First-principles data

With GGA-PBEsol, we obtain for the Co-Ir compound CoIr (space group P-3m1, trigonal) a mean atomic volume of 12.6 Å³ per atom.
Calculations on Gd2Au2GaP (gadolinium gold gallium phosphide) (space group P-6m2, hexagonal) (2 GPa) with PET-OMat-S (machine-learned potential) yield a mean atomic volume of 21.1 Å³ per atom.
With PET-OMat-S (machine-learned potential), we obtain for SnSi3Ge4 (space group Pmm2) a mean atomic volume of 23.7 Å³ per atom.
Calculations on TiCr3Al2C2 (titanium chromium aluminum carbide) (space group P3m1, trigonal) with GGA-PBEsol yield a mean atomic volume of 11.4 Å³ per atom.